DFT results

transition-state theory on optB88-vdW//r2SCAN+rVV10 (no better than guessing on published processes) gives the initial uptake of bis(ethylcyclopentadienyl)ruthenium after the inhibitor ethanol (100 Pa; a layer with a one-molecule gap in each cell wherever it stays) on OH-terminated Cu$_2$O(100) (5.6 bridging groups per nm², a model for native Cu oxide) relative to methyl-terminated amorphous SiO$_2$ (2.8 Si-CH$_3$ and 1.4 OH per nm², a model for SiOCH) (precursor at 10 Pa) (remark: r2SCAN+rVV10 missed its lab check on sticking probabilities; first steps on ideal surfaces, not a film's selectivity; one patch of a glass that a learned potential made; the slab may have a lower form; this approach missed its lab check on selectivity; uptake on SiOCH is rough; uptake on oxidised Cu is rough) a log₁₀ of the uptake-rate ratio of oxidized Cu to SiOCH at 250 °C of 0.7 and a log₁₀ of the uptake-rate ratio of oxidized Cu to SiOCH at 350 °C of -0.1.